Crystal  Space group  Theory  Result
C8H16BaN4O9S2  P-1  r2SCAN + SOC  spin splitting ΔEVB 0.00 meV; α (VB spin splitting) 0.00 eV Å; magnitude of the conduction-band spin splitting 0.00 meV; spin-splitting parameter α of the conduction band 0.00 eV Å
tetragonal BaHfSe2S  P4/mmm, No. 123  r2SCAN + SOC  spin splitting ΔEVB 0.00 meV; α (VB spin splitting) 0.00 eV Å; spin-orbit split-off energy of the conduction band 0.23 eV; magnitude of the conduction-band spin splitting 0.00 meV; spin-splitting parameter α of the conduction band 0.00 eV Å
C13H10F2N2O3  P-1  r2SCAN + SOC  spin splitting ΔEVB 0.00 meV; α (VB spin splitting) 0.00 eV Å; magnitude of the conduction-band spin splitting 0.00 meV; spin-splitting parameter α of the conduction band 0.00 eV Å
monoclinic Cs2NaVS4  P21/m, No. 11  r2SCAN + SOC  spin splitting ΔEVB 0.00 meV; α (VB spin splitting) 0.00 eV Å; magnitude of the conduction-band spin splitting 0.00 meV; spin-splitting parameter α of the conduction band 0.00 eV Å
orthorhombic bismuth antimonate  Cmcm, No. 63  r2SCAN + SOC  spin splitting ΔEVB 0.00 meV; α (VB spin splitting) 0.00 eV Å; magnitude of the conduction-band spin splitting 0.00 meV; spin-splitting parameter α of the conduction band 0.00 eV Å
hexagonal Sc2(SO3)3  P63/m, No. 176  r2SCAN + SOC  spin splitting ΔEVB 0.00 meV; α (VB spin splitting) 0.00 eV Å; magnitude of the conduction-band spin splitting 0.00 meV; spin-splitting parameter α of the conduction band 0.00 eV Å
rhombohedral Cs2Th(BO3)2  R-3m, No. 166  r2SCAN + SOC  spin splitting ΔEVB 0.00 meV; α (VB spin splitting) 0.00 eV Å; magnitude of the conduction-band spin splitting 0.00 meV; spin-splitting parameter α of the conduction band 0.00 eV Å
monoclinic CH3N4NaO2  P21/c, No. 14  r2SCAN + SOC  spin splitting ΔEVB 0.00 meV; α (VB spin splitting) 0.00 eV Å; magnitude of the conduction-band spin splitting 0.00 meV; spin-splitting parameter α of the conduction band 0.00 eV Å
monoclinic C12H2F8N2  P21/c, No. 14  r2SCAN + SOC  spin splitting ΔEVB 0.00 meV; α (VB spin splitting) 0.00 eV Å; magnitude of the conduction-band spin splitting 0.00 meV; spin-splitting parameter α of the conduction band 0.00 eV Å
triclinic KPdHCl6  P-1, No. 2  r2SCAN + SOC  spin splitting ΔEVB 0.00 meV; α (VB spin splitting) 0.00 eV Å; magnitude of the conduction-band spin splitting 0.00 meV; spin-splitting parameter α of the conduction band 0.00 eV Å
trigonal KTlPtF6  P-31c, No. 163  r2SCAN + SOC  spin splitting ΔEVB 0.00 meV; α (VB spin splitting) 0.00 eV Å; magnitude of the conduction-band spin splitting 0.00 meV; spin-splitting parameter α of the conduction band 0.00 eV Å
monoclinic Na6Ge2Se7  C2/c, No. 15  r2SCAN + SOC  spin splitting ΔEVB 0.00 meV; α (VB spin splitting) 0.00 eV Å; magnitude of the conduction-band spin splitting 0.00 meV; spin-splitting parameter α of the conduction band 0.00 eV Å
trigonal ordered PbBr0.5Cl1.5  P3m1, No. 156  r2SCAN + SOC  spin splitting ΔEVB 81 meV; magnitude of the conduction-band spin splitting 0.00 meV
Pb2Fe(CN)6  P-3  r2SCAN + SOC  spin splitting ΔEVB 0.00 meV; α (VB spin splitting) 0.00 eV Å; magnitude of the conduction-band spin splitting 0.00 meV; spin-splitting parameter α of the conduction band 0.00 eV Å
triclinic AuGaI2Br2  P1, No. 1  r2SCAN + SOC  spin splitting ΔEVB 19 meV; α (VB spin splitting) 0.22 eV Å; magnitude of the conduction-band spin splitting 21 meV; spin-splitting parameter α of the conduction band 0.27 eV Å
rhombohedral Tl2CaSnO6  R3, No. 146  r2SCAN + SOC  spin splitting ΔEVB 17 meV; α (VB spin splitting) 0.08 eV Å; magnitude of the conduction-band spin splitting 0.00 meV; spin-splitting parameter α of the conduction band 0.10 eV Å